HSE gives N_{As} in chalcopyrite cadmium germanium diarsenide [I-42d] (1 of 16 replaced) a substitution energy of 1.54 eV.

r2SCAN+SOC predicts that Mo_{Ta} in intermetallic Ti₅Ta [P-62m] (1 of 6 replaced) (remark: doubtful: it includes the strain energy of another functional's geometry) has a substitution energy of 0.23 eV.

HSE gives Al substituting for Si in LaW2Si2C [P4/mmm] (1 in 8) (remark: doubtful: it includes the strain energy of another functional's geometry) a substitution energy of 0.50 eV.

SevenNet-l3i5 (machine-learned potential) predicts that Cl_{O} (4-fold site) in orthorhombic lanthanum titanium trioxide (1 of 24 replaced) has a substitution energy of 4.29 eV.

r²SCAN gives Hf_{Zr} (next to 12 Cr and 4 Zr) in intermetallic Zr₃Cr₈Al [P3m1] (1 of 9 replaced) a substitution energy of -0.23 eV.

GGA-PBEsol predicts that Li_{Pd} (site 3 of 4) in intermetallic TiPd₉Al₂ [P4/mmm] (1 of 36 replaced) has a substitution energy of -0.37 eV.

GGA-PBEsol predicts that Fe_{Cu} in zirconium copper antimonide Zr₅CuSb₃ [P6₃/mcm] (1 of 4 replaced) has a substitution energy of 0.61 eV.

rVV10 predicts that Bi_{Se} (site 2 of 2) in NbSe₂ (niobium(IV) selenide) [P6₃/mmc] (1 of 32 replaced) (remark: doubtful) has a substitution energy of 1.93 eV.

GGA-PBEsol predicts that Pt_{Ni} in delta-Al₃Ni₂ [P-3m1] (1 of 12 replaced) has a substitution energy of -0.78 eV.

TM gives Pt_{Nb} in niobium sulfide Nb₃S₄ [P6₃/m] (1 of 12 replaced) (remark: doubtful: it includes the strain energy of another functional's geometry) a substitution energy of 3.08 eV.

r2SCAN+D3(BJ) predicts that Ga substituting for Hf in 1T-HfS2 [P-3m1] (1 in 9) has a substitution energy of 5.07 eV.

DFT-LDA gives P substituting for O (site 2 of 2) in fergusonite LaNbO4 [C2/c] (1 in 16) (remark: doubtful: it includes the strain energy of another functional's geometry) a substitution energy of 7.28 eV.

HSE gives Pt_{Rh} in intermetallic HfRh₄Zn₂Al [P4/mmm] (1 of 16 replaced) a substitution energy of -0.12 eV.

SCAN+rVV10 gives Ta_{Ag} (site 1 of 2) in Ag₃PS₄ (silver tetrathiophosphate) [Pmn2₁] (1 of 12 replaced) (remark: doubtful: it includes the strain energy of another functional's geometry) a substitution energy of 0.68 eV.

r²SCAN predicts that Bi_{Ta} (3-fold site) in tantalum niobium nitride Ta₂NbN₃ [P-6] (1 of 12 replaced) (remark: doubtful: two programs disagree under PBEsol) has a substitution energy of 5.77 eV.

PET-OMAD-S (machine-learned potential) predicts that Ga_{Si} in beryllium hafnium silicide BeHfSi [P6₃/mmc] (1 of 24 replaced) has a substitution energy of 0.61 eV.